Calculated properties

Calculations on a C atom (in C2H5Zn; bonded to 2 H, C and Zn) of reacted ZnEt2 (split into C2H5Zn (on N) and C2H5 (on Si)) on bare β-Si3N4(10-10) (coverage 0.76 per nm²) with PBEsol ΔSCF on r2SCAN+rVV10 geometries (remark: its lab check passed, but had no case like this; other products may be lower) yield a BE(C 1s) relative to E_vac of the surface prior to adsorption (single-line experimental calibration) of 289.16 eV. Calculations on a C atom (bonded to H and 2 N; C-N 1.32 to 1.33 Å) of intact adsorbed 1,2,4-triazole on amorphous SiO2 surface at a coverage of 4.1 F atoms per nm² (surface concentration Γ = 0.69 nm⁻²) with PBEsol ΔSCF on r2SCAN+rVV10 geometries (remark: its lab check passed, but had no case like this; one small patch, and a learned potential made the glass; the surface is metastable, as it has a lower form) yield a BE(C 1s) relative to E_vac of the surface prior to adsorption (single-line experimental calibration) of 293.60 eV.